At the RPBE-D3//r2SCAN+rVV10 level, AlMe2Cl adsorbed on bare anatase TiO2(101) (coverage 0.86 per nm², intact) (remark: not checked against measurements; counts from the monomer, though the vapour can be largely dimers) shows an adsorption energy (negative if bound) of -1.80 eV.

According to r2SCAN+rVV10, Si2Cl6 adsorbed on β-Si3N4(0001) with 6.0 F and 6.0 NH per nm² (coverage 0.67 per nm², intact) (remark: not checked against measurements) has an adsorption energy (negative if bound) of -0.59 eV.

According to r2SCAN+rVV10, WCl₆/Ru(0001), clean surface (molecularly adsorbed at 0.99 per nm²) (remark: this method missed its lab check; at best metastable, as a reacted form is lower in r2SCAN+rVV10) has an adsorption energy (negative if bound) of -4.00 eV.

According to optB88-vdW//rev-vdW-DF2, H2O adsorbed on Si-terminated IrSi(011) (axes b < a < c) (remark: the same calculation in rev-vdW-DF2 missed its lab check) has an adsorption energy E_ads (negative = bound) of -0.68 eV.

At the HSE06-D3//r2SCAN+rVV10 level, SiH3(NMe2) adsorbed on bare Si0.5Ge0.5(100), with buckled dimers (p(2×2)) (molecularly adsorbed at 0.82 per nm²) (remark: the same calculation in r2SCAN+rVV10 missed its lab check; one random arrangement of the alloy; at best metastable, as a reacted form is lower in r2SCAN+rVV10) shows an adsorption energy (negative if bound) of -1.86 eV.

At the RPBE//rev-vdW-DF2 level, C2H6 adsorbed on Cu(111) (remark: the same calculation in rev-vdW-DF2 missed its lab check) shows an adsorption energy E_ads (negative = bound) of 0.16 eV and a formation energy relative to CH₄(g) and H₂(g) of 0.99 eV.

According to ωB97M-V//r2SCAN+rVV10, OH adsorbed on aminated monoclinic HfO2(001), with 3.8 bridging NH2 and 3.8 bridging OH per nm² (molecularly adsorbed at 0.95 per nm²) (remark: not checked against measurements; the surface is metastable, as it has a lower form) has an adsorption energy (negative if bound) of -1.23 eV.

At the r2SCAN+rVV10 level, adsorbed SiF₄ on the distorted bare c-TaN(100) surface (molecularly adsorbed at 0.65 per nm²) (remark: this method missed its lab check; partly dissociated, with a bond stretched by over 18%; the thin slab distorts; the surface is metastable, as it has a lower form) shows an adsorption energy (negative if bound) of -1.99 eV.

At the ωB97M-V//r2SCAN+rVV10 level, O₃ adsorbed on the α-cristobalite SiO₂ (101) surface (4.9 single silanols nm⁻²) (molecularly adsorbed at 0.61 per nm²) (remark: the same calculation in r2SCAN+rVV10 missed its lab check) shows an adsorption energy (negative if bound) of -0.30 eV.

At the rev-vdW-DF2 level, RhCl(CO)₂ on Cl-precovered Rh(111) (3.0 Cl/nm²) (slab cell with a surface area of 1.01 nm²) (remark: this method missed its lab check on clean surfaces) shows an adsorption energy E_ads (negative = bound) of -3.45 eV and a change in adsorption energy relative to the clean surface (positive = weaker binding) of 0.13 eV.

At the rev-vdW-DF2 level, pyridine adsorbed on bare NiAl(110) (molecularly adsorbed at 1.08 per nm²) (remark: the same calculation in r2SCAN+rVV10 missed its lab check) shows an adsorption energy (negative if bound) of -1.04 eV.

According to rev-vdW-DF2, AlCl3 adsorbed on Al-terminated θ-CuAl2(001) precovered with 15.7 Al per nm² (slab cell with a surface area of 1.46 nm²) (remark: this method missed its lab check on clean surfaces) has an adsorption energy E_ads (negative = bound) of -1.65 eV and a change in adsorption energy relative to the clean surface (positive = weaker binding) of 0.18 eV.

According to rev-vdW-DF2, Al(C₂H₅)₂(acetylacetonate) adsorbed on Al/Sc-terminated Al₃Sc(111) (acac: acetylacetonate) (remark: this method missed its lab check) has an adsorption energy E_ads (negative = bound) of -1.48 eV and an E_form using solid Al and CH₄, H₂O and H₂ gases as references of 4.76 eV.

According to RPBE//rev-vdW-DF2, the N₂/HfSi(210) adsorption system (Si-terminated surface, crystal axes chosen so that b < c < a) (remark: the same calculation in rev-vdW-DF2 missed its lab check) has an adsorption energy E_ads (negative = bound) of -0.35 eV and a formation energy relative to NH₃(g) and H₂(g) of 1.26 eV.

According to ωB97M-V//r2SCAN+rVV10, AlMe2(OiPr) adsorbed on amorphous Al2O3 with 7.2 OH per nm² (coverage 0.90 per nm², intact) (remark: not checked against measurements; one small patch, and a learned potential made the glass; counts from the monomer, though the vapour can be largely dimers; the surface is metastable, as it has a lower form; a bond of the surface opens) has an adsorption energy (negative if bound) of -2.64 eV.

At the RPBE//rev-vdW-DF2 level, Ni(acac)2 adsorbed on Ni/Si-terminated NiSi(111) precovered with 2.6 Si per nm² (1.54 nm² cell, acac: acetylacetonate) (remark: the same calculation in rev-vdW-DF2 missed its lab check on clean surfaces) shows an adsorption energy E_ads (negative = bound) of 0.61 eV.

According to ωB97M-V//r2SCAN+rVV10, AlMeCl2 adsorbed on Si(100)-(2×1), with one H on each dimer atom (molecularly adsorbed at 0.85 per nm²) (remark: not checked against measurements; counts from the monomer, though the vapour can be largely dimers) has an adsorption energy (negative if bound) of -0.74 eV.

According to optB88-vdW//rev-vdW-DF2, AlH(N(CH3)2)2 adsorbed on Al-terminated Al3Ti(110) (remark: the same calculation in rev-vdW-DF2 missed its lab check) has an adsorption energy E_ads (negative = bound) of -2.79 eV and an E_form using solid Al and CH₄, NH₃ and H₂ gases as references of 0.59 eV.

According to r2SCAN+rVV10//rev-vdW-DF2, HI* on Si-terminated Mo₃Si(110) (remark: the same calculation in rev-vdW-DF2 missed its lab check; some starts fell apart, so it may be short-lived) has an adsorption energy E_ads (negative = bound) of -0.56 eV.

According to rev-vdW-DF2, Ti(N(CH3)2)4 adsorbed on Si-terminated C54-TiSi2(111) precovered with 8.8 Si per nm² (slab cell with a surface area of 1.82 nm²) (remark: this method missed its lab check on clean surfaces; the search may have missed a lower arrangement of the layer) has an adsorption energy E_ads (negative = bound) of -1.67 eV.

According to ωB97M-V//r2SCAN+rVV10, InMe3 adsorbed on diamond(100)-(2×1), with one H on each dimer atom (coverage 0.99 per nm², intact) (remark: not checked against measurements) has an adsorption energy (negative if bound) of -0.58 eV.

At the rev-vdW-DF2//r2SCAN+rVV10 level, atomic H on OH/H₂O-covered AlN(0001) (OH on 75% and H₂O on 25% of top Al atoms) (areal density of adsorbates: 1.00 nm⁻²) (remark: not checked against measurements; a self-trapped state could be lower; the gap nearly closes, so it's sensitive to the cell and method; the slab has an unscreened polarization field; the surface is metastable, as it has a lower form; a bond of the surface opens) shows an adsorption energy (negative if bound) of -0.91 eV and an adsorption energy relative to ½ H₂ of 1.52 eV.

At the RPBE-D3//r2SCAN+rVV10 level, Mo(NtBu)2(NMe2)2 adsorbed on bare Cu2O(111) (coverage 0.81 per nm², intact) (remark: not checked against measurements) shows an adsorption energy (negative if bound) of -4.07 eV.

According to optB88-vdW//rev-vdW-DF2, Si2H6 adsorbed on Mo(110) precovered with 10.7 Si per nm² (1.12 nm² cell) (remark: the same calculation in rev-vdW-DF2 missed its lab check on clean surfaces) has an adsorption energy E_ads (negative = bound) of -0.47 eV.